Calculations on W3Re2O16 (C2) with r2SCAN+U+rVV10 yield a bulk modulus B of 35 GPa.

With r2SCAN+rVV10, we obtain for Li3Rh4AgCd4Sn4 (P-43m) a bulk modulus B of 115 GPa.

Calculations on CsSc10Te12 (P2/m) with r2SCAN+rVV10 yield a bulk modulus B of 38 GPa.

Calculations on Y5W4Mo2O26 (P-1) with r2SCAN+U yield a bulk modulus B of 59 GPa.

With r2SCAN+rVV10, we obtain for NiPd2Au2 (I4/mmm) a bulk modulus B of 182 GPa.

With r2SCAN, we obtain for Li2GdScNb20O32 (P1) a bulk modulus B of 128 GPa.

With r2SCAN+rVV10, we obtain for Be2Ge3As2Te (P-4m2) a bulk modulus B of 73 GPa.

Calculations on Mg2TeSe (P-4m2) with r2SCAN+rVV10 yield a bulk modulus B of 44 GPa.

Calculations on LiTa3Os4 (I41/amd) with r2SCAN yield a bulk modulus B of 267 GPa.

With r2SCAN+rVV10, we obtain for Al16Sb19 (R3) a bulk modulus B of 50 GPa.

With r2SCAN, we obtain for Ca3Rh4Ge13 (Pm-3n) a bulk modulus B of 97 GPa.

With r2SCAN, we obtain for MgZn2Te2Se (P3m1) a bulk modulus B of 49 GPa.

With r2SCAN, we obtain for Ti7Nb2N9 (R-3m) a bulk modulus B of 305 GPa.

With r2SCAN+rVV10, we obtain for SrBi2O6 (P-31m) a bulk modulus B of 86 GPa.

Calculations on Cs2ZnGeS4 (C2) with r2SCAN yield a bulk modulus B of 16 GPa.

With r2SCAN, we obtain for KSc4As3Te2 (P63/mmc) a bulk modulus B of 59 GPa.

With r2SCAN, we obtain for WSeS (tungsten sulfide selenide) (P-6m2) a bulk modulus B of 40 GPa.

With r2SCAN, we obtain for RuOsAl2Si (I4mm) a bulk modulus B of 225 GPa.

Calculations on Cs2NaGdHF5 (Amm2) with r2SCAN yield a bulk modulus B of 33 GPa.

With r2SCAN, we obtain for Rb10LaIr9O30 (R-3m) a bulk modulus B of 52 GPa.

Calculations on TiCu4Po4 (P-43m) with r2SCAN yield a bulk modulus B of 54 GPa.

Calculations on Ta3SiC2 (P63/mmc) with r2SCAN yield a bulk modulus B of 265 GPa.

Calculations on Ca3InTe4 (Pm-3m) with PBEsol yield a bulk modulus B of 42 GPa.

Calculations on Sc3Zr2ZnSb3 (P63/mcm) with r2SCAN+rVV10 yield a bulk modulus B of 98 GPa.

Calculations on Co2SiP (P21/c) with r2SCAN yield a bulk modulus B of 212 GPa.

Calculations on BaMg2Pt3 (P6/mmm) with r2SCAN yield a bulk modulus B of 98 GPa.

Calculations on NbIr3PdAl (C2/m) with r2SCAN yield a bulk modulus B of 263 GPa.

Calculations on ScHf4N5 (R-3m) with r2SCAN yield a bulk modulus B of 267 GPa.

Calculations on NaCu5 (P6/mmm) with r2SCAN yield a bulk modulus B of 97 GPa.

With r2SCAN, we obtain for HfNbMoN3 (R3) a bulk modulus B of 322 GPa.

With r2SCAN+rVV10, we obtain for Ag3Al5S9 (P1) a bulk modulus B of 54 GPa.

With r2SCAN, we obtain for W3CrNi4B4 (Pmn21) a bulk modulus B of 301 GPa.